Calculated properties

According to MS2, rhombohedral AsGa2N in R3m has a density of states within about 0.4 eV of the Fermi energy of 0.177 states/eV per atom.